First-principles data

compound & symmetry & system & experimental value & method & formation energy [eV per atom] \\
\hline
beta-V2N & P-31m & - & formation enthalpy -264.5 kJ/mol (298 K) & r²SCAN & -1.09 \\
GdZrP & I4/mmm & - & - & r²SCAN & -1.18 \\
orthorhombic LaTeCl & Pnma & - & - & r²SCAN & -2.32 \\
orthorhombic GaRhY & Pnma & - & - & GGA-PBE & -0.89 \\
orthorhombic LuCs$_{3}$As$_{2}$ & Ibam & - & - & r2SCAN+rVV10 & -0.88 \\
AlTh2GeTe2 & Immm & - & - & r²SCAN & -0.99 \\
hexagonal W$_{2}$NaP$_{3}$ & P6$_{3}$/mmc & treated as non-magnetic & - & GGA-PBE & -0.43 \\
hexagonal NiLaSb & P6$_{3}$/mmc & - & - & r²SCAN & -0.97 \\
BaTa2O6 & P4/mmm & - & - & r²SCAN & -3.23 \\
orthorhombic RuThC$_{2}$ & Amm2 & - & - & r2SCANh & -0.34 \\
AcOF & F-43m & - & - & r²SCAN & -4.09 \\
hexagonal Be$_{71}$W & P-62m & - & - & r²SCAN & 0.04 \\
tetragonal PdAcGe$_{3}$ & I4mm & - & - & r²SCAN & -0.70 \\
tetragonal Pb$_{2}$Ni$_{2}$ZrSc & P-4m2 & - & - & r²SCAN & -0.47 \\
cubic lanthanum dihydride & - & - & formation enthalpy -48.3 kcal/mol (298 K) & GGA-PBE & -0.63 \\
orthorhombic Al$_{6}$Re & Cmcm & - & - & r²SCAN & -0.21 \\